First-principles data

[PBE] CHfNZr in #160: lattice constant a = 3.268 Å, lattice constant c = 16.05 Å
[PBEsol] marcasite-type As2Ru in #58, point defect Mn_{Ru}, sublattice concentration 1/8: lattice constant a = 5.425 Å, lattice constant b = 6.163 Å, lattice constant c = 2.950 Å, mean distance from the doped site to its 6 nearest neighbours = 2.412 Å, change in volume per atom = -0.811 %
[PBEsol] CuPt-type In0.5Ga0.5As, point defect Sn_{As} (next to 1 Ga and 3 In), sublattice concentration 1/14: lattice constant a = 4.165 Å, lattice constant c = 20.72 Å, mean distance from the doped site to its 4 nearest neighbours = 2.673 Å, change in volume per atom = 1.562 %
[r²SCAN+D3(BJ)] ordered Sn0.5Ge0.5Se2 in #10, point defect P_{Se} (next to 2 Ge and 1 Sn), sublattice concentration 1/16: lattice constant a = 5.923 Å, lattice constant b = 3.719 Å, lattice constant c = 6.487 Å, mean distance from the doped site to its 3 nearest neighbours = 2.492 Å, change in volume per atom = -3.079 %
[LDA] ordered Hf0.25Ti0.75O2 in #21, point defect Sc_{Ti} (site 2 of 2), sublattice concentration 1/9: lattice constant a = 5.401 Å, lattice constant b = 9.754 Å, lattice constant c = 5.399 Å, mean distance from the doped site to its 6 nearest neighbours = 2.055 Å, change in volume per atom = 1.256 %
[PBEsol] HfZrC2 in R-3m: lattice constant a = 3.282 Å, lattice constant c = 16.07 Å, density = 9.761 g/cm³, mean distance to the nearest neighbour = 2.317 Å, shortest distance between two atoms = 2.313 Å
[PBE+D3(BJ)] ordered MoS0.5Se1.5 in #10: lattice constant a = 5.612 Å, lattice constant b = 3.243 Å, lattice constant c = 12.58 Å, density = 6.687 g/cm³, mean distance to the nearest neighbour = 2.461 Å, β of the conventional cell = 90.50 °
[r2SCAN] rock-salt VC in Fm-3m: lattice constant a = 4.148 Å [measured: a = 4.14 Å]
[PBEsol] ordered K0.5Li0.5TaO3 in #5: lattice constant a = 5.269 Å, lattice constant b = 9.541 Å, lattice constant c = 5.483 Å, density = 6.074 g/cm³, mean distance to the nearest neighbour = 2.038 Å, β of the conventional cell = 91.19 °
[PBE] O2Si in #182: lattice constant a = 5.113 Å, lattice constant c = 8.629 Å [measured: a = 5.01 Å (β-tridymite (intermediate))]
[PBE] Mg6HgSn in P4/mmm, Ga substituting for Sn, 1 in 4: lattice constant a = 4.437 Å, lattice constant c = 8.912 Å, mean distance from the doped site to its 12 nearest neighbours = 3.112 Å, change in volume per atom = -0.994 %
[PBEsol] Ge2Sb2Te5 in Cm: lattice constant a = 13.32 Å, lattice constant b = 6.016 Å, lattice constant c = 9.419 Å